Simulation summary

crystal; symmetry; system; functional; remark; result
amorphous indium gallium zinc oxide with an atomic ratio of In:Ga:Zn = 4:2:3; -; "O atom (bonded to 3 In; 2.49 Å from the defect) at an O vacancy (charge +2; the missing O was bonded to 4 In; nearest metals In at 2.3 Å, In at 2.5 Å, In at 2.6 Å, Zn at 3.2 Å and In at 3.4 Å)"; DFT-r2SCAN; "not checked against measurements; a learned potential made the glass; without the cell's charged background, about 0.2 eV higher per unit of positive charge; with the core hole its sign may differ"; "initial-state O 1s core-level binding energy shift relative to the O average in the defect-free film -0.14 eV; initial-state O 1s core-level shift (CLS) from the same atom's binding energy in the pristine structure 0.34 eV"
transition state of the gas-phase reaction Ru(cymene) + C6H5OH → RuH(OC6H5)(cymene); -; "triplet path; second reactant: a molecular model of a phenolic hydroxyl; surface modeled: an oxidised carbon mask, or a resist; cymene: p-cymene"; ωB97X-D3(BJ); another of the model's groups binds in the highest saddle, which may lie too low; Nα − Nβ on the first reactant fragment 1.32
amorphous oxide of Ga and Zn in the atomic ratio 1:1; -; O atom (bonded to 2 Ga and 1 Zn at 1.84 to 1.93 Å), defect-free, melt-quenched sample 7; LAK on r2SCAN geometries; "such values missed their lab check; a learned potential made the glass"; NQCC C_Q for ¹⁷O 4.14 MHz
niobium trialuminide; I4/mmm; substitutional Ta on the Nb site, chemical-potential range limited by precipitation of the pure elements or by vacancies forming spontaneously, without other compounds as competing phases; optB86b-vdW on r2SCAN geometries; not checked against measurements; "heat of solution of bulk tantalum at the Nb-rich limit 0.41 eV; heat of solution of bulk tantalum at the Al-rich limit -1.27 eV"
amorphous oxide of Ga and Zn in the atomic ratio 1:2; -; "O atom (neighbours Ga at 1.91 Å (which has 4 O), Zn at 1.94 Å (4 O), Zn at 1.99 Å (3 O), Zn at 2.04 Å (4 O); 2.54 Å from the defect) at interstitial H (charge -1; as H on metal; nearest metals Zn at 1.7 Å, Zn at 1.7 Å, Zn at 2.6 Å, Ga at 2.7 Å and Zn at 2.7 Å)"; DFT-r2SCAN; "such values missed their lab check; a learned potential made the glass; usually not the lowest form at this charge"; "NQCC C_Q for ¹⁷O 2.21 MHz; asymmetry ηQ of the quadrupole coupling tensor 0.54"
fourth transition state (TS4) of HF2⁻ attack on the In-O bond of the In2O3 model cluster InF2(H2O)-OIn(OH)2(H2O) in water; -; "3 further explicit waters, etchant at 1 mol/L, a path on which the metal first binds the new group; at this point: In-O breaks"; ωB97M-V/SMD//B3LYP-D4; -; "Wiberg bond order between the central In and the leaving O 0.07; IAO-derived charge of the indium center 1.65 e; leaving O atom charge (IAO) -0.73 e"
ordered In0.25Al0.75P; P-43m; substitutional Li on the In site, ordered alloy; r2SCAN with HSE06 band edges + a polaron self-interaction correction; "may be too deep; the host's gap may be too narrow"; "(-/2-) defect level above the top of the valence band 1.04 eV; (-/2-) defect level below the bottom of the conduction band 1.36 eV"
AlN(0001) with 75% of the surface Al atoms terminated by NH2 and 25% by NH3, after adsorption of 1.0 HCl/nm²; -; simulation cell with a 1.00 nm² cross-section parallel to the surface; rev-vdW-DF2//r2SCAN+rVV10; "a rebuilt layer, which a real surface needn't reach; the polar slab has an unscreened field"; surface-modification-induced change in vacuum level relative to the electrostatic potential at the slab center 0.69 eV